Computed values

In$_{2}$O$_{3}$(111) (bixbyite, clean surface), Cl atom (bonded to 2 In of the surface) of reacted TiCl4 (split into Cl3Ti (on In and O) and Cl (on In)), at a coverage of 0.56/nm² by r²SCAN ΔSCF on r²SCAN+rVV10 geometries (remark: not checked against measurements; other products may be lower) -> Cl 2p3/2 core-level shift (CLS) from the line of Cl bound to Ti in gas-phase TiCl$_{4}$ -2.49 eV, Cl 2p3/2 binding-energy shift excluding final-state relaxation, relative to Cl bound to Ti in gaseous TiCl$_{4}$ -1.16 eV, electronic relaxation part of the chlorine 2p3/2 XPS shift, referenced to Cl attached to Ti in TiCl$_{4}$ vapour -1.33 eV
bare Cu(110), reaction AlMe3 → AlMe2* + Me* (dissociative adsorption), 1.08 nm² cell by r²SCAN+rVV10 (remark: this method missed its lab check on barriers) -> transition-state energy relative to the adsorbed state 0.11 eV, apparent activation energy (TS relative to the separated reactants) -1.77 eV, E$_{a}$,rev 0.03 eV
SiH$_{3}$Cl* → SiH$_{2}$Cl* + H* on Ni/Si-terminated NiSi(111) with 2.6 preadsorbed PF$_{3}$ per nm², slab area 1.16 × 10⁻¹⁴ cm² per cell by harmonic transition-state theory on r²SCAN+rVV10//rev-vdW-DF2 (remark: the same calculation in rev-vdW-DF2 missed its lab check on clean surfaces' barriers) -> log10 of the reverse reaction rate per site in s⁻¹ at unit coverages and 300 °C -4.8, decadic logarithm of the reactive sticking coefficient at 300 °C in the absence of blocking by the layer -4.0
hexagonal V$_{2}$AlC (space group #194), Zr substitutional on vanadium (Zr$_\text{V}$) by r2SCAN -> magnetic moment on the Zr atom 0 μB, relaxation volume 10.5 Å³, shortest zirconium-carbon distance 2.19 Å, shortest zirconium-aluminum distance 2.75 Å
a-In-Ga-O (cation ratio In:Ga = 1:2), O atom (bonded to 3 In; 2.79 Å from the defect) at interstitial H (charge +1; as a hydroxyl; nearest metals In at 2.5 Å, In at 2.5 Å, In at 2.7 Å, Ga at 2.7 Å and Ga at 2.7 Å) by LAK on r²SCAN geometries (remark: such values missed their lab check; a learned potential made the glass) -> electric quadrupole coupling constant C_Q of the O-17 nucleus 4.90 MHz
Co(Me-amd)2 adsorbed on Si-terminated CoSi2(111) precovered with 2.7 N(CH3)2 per nm², 1.49 nm² cell, Me-amd: N,N'-dimethylacetamidinate by rev-vdW-DF2 (remark: an adsorbed state may be short-lived) -> net Bader charge of the adsorbate -1.29 e, adsorption-induced work function change -0.83 eV, highest-frequency harmonic mode of the adsorbate 3080 cm-1
GaN(10-10) terminated by one OH per top Ga and one H per top N, loaded with 6.1 HCl/nm², periodic surface cell, 0.99 nm² in area by r²SCAN+rVV10 (remark: a rebuilt layer, which a real surface needn't reach) -> average Bader charge on added H atoms coordinated to 1 N 0.42 e, ⟨d(H–N)⟩ for added H bonded to 1 N 1.025 Å
zinc blende InSb (space group #216), Au substitutional on In (Au$_\text{In}$) by r²SCAN+rVV10 with HSE06 band edges (remark: this method missed its lab check) -> highest thermodynamically stable charge state 0.00 e
S_Se + V_Se (same atomic plane) in a free-standing 2H-WSe$_{2}$ ML by r²SCAN+rVV10 (remark: such values missed their lab check) -> (0/-) CTL above the VBM 1.51 eV, (0/-) CTL below the CBM 0.19 eV, vacuum-aligned ε(0/-1) -3.83 eV
amorphous SiO$_{2}$ with a surface OH density of 4.1 nm⁻², reaction O-H* + O-Nb(OEt)4* → (O)2Nb(OEt)3* + EtOH (later ligand exchange; following O-H* + Nb(OEt)5 → O-Nb(OEt)4* + EtOH; the grafted Nb is bonded to one O and one OH of the surface), simulation box cross-sectional area: 1.45 nm2 by HSE06-D3(BJ)//r²SCAN+rVV10 with a ωB97M-V cluster correction (remark: not checked against measurements; one patch of a glass that a learned potential made) -> reaction energy to the separated products 0.81 eV, reaction energy to the bound products, pre-desorption -0.61 eV, desorption energy of the gas-phase product 1.42 eV
gas-phase ion-pair formation e⁻ + ZrCl3(hfac) → ZrCl3⁺ + hfac⁻ + e⁻, hfac: hexafluoroacetylacetonato by B2GP-PLYP-D3(BJ)//ωB97X-D3(BJ) (remark: not checked against measurements) -> thermodynamic threshold energy at 0 K 9.02 eV
hexagonal Pd$_{2}$Si (space group #189), Cd$_\text{i}$ migration by r2SCAN (remark: not checked against measurements; the whole cell distorts, so it may depend on the cell's size; a lower path may be missing) -> activation energy for migration within the (001) plane 3.80 eV, upper-bound activation energy for migration in three dimensions 3.99 eV, formation energy of the highest transition state for Cd migration, referenced to bulk Cd 4.44 eV
amorphous 2:2:1 indium-gallium-zinc oxide, hydroxyl's O at interstitial H (charge +1) by HSE06 on r²SCAN geometries (remark: such values missed their lab check; a learned potential made the glass; some sites include a lasting rearrangement of the glass) -> average absolute ¹⁷O quadrupole coupling constant C_Q for 33 sites 5.60 MHz, ¹⁷O C_Q magnitude (min of 33 sites) 2.83 MHz, maximum magnitude of the ¹⁷O quadrupolar coupling constant C_Q over 33 sites 7.39 MHz, variability (1 SD) in the magnitude of the ¹⁷O QCC (C_Q) across 33 sites 0.95 MHz
tetragonal Ta$_{4}$N$_{5}$ (space group #87), Zn solute, chemical-potential range limited by precipitation of the pure elements or by vacancies forming spontaneously, without other compounds as competing phases by r2SCAN (remark: not checked against measurements) -> equilibrium interstitial diffusion activation energy Q in the Ta-rich limit, measured from its lowest-energy site 5.24 eV, equilibrium interstitial diffusion activation energy Q in the N-rich limit, measured from its lowest-energy site 6.56 eV
rock salt MgO, complex formed by a Mg vacancy defect and a Na substitutional on Mg (Vac$_\text{Mg}$–Na$_\text{Mg}$), charge -1, spin 1, about C2v symmetry, nucleus: O with 5 Mg at 2.02 to 2.07 Å, 3.08 Å from the atom with the most spin, mean of 2 alike by HSE06 -> l = 1 component of the spin population in the atom's PAW sphere 0.056 electrons
4H-SiC (space group P63mc), Al on Si's site next to Al on Si's site, 4H polytype, charge -1, spin 1/2, on the hexagonal site of Si and the hexagonal site of Si, about Cs symmetry, nucleus: C with 4 Si at 1.88 to 1.89 Å, 3.0 Å from the atom with the most spin, mean of 2 alike by r²SCAN on HSE06 geometries (remark: in a test radical the isotropic part was over 25% off the all-electron value) -> carbon-13 contact hyperfine coupling 2.92 MHz, b(¹³C) (where A∥ = a + 2b) 2.58 MHz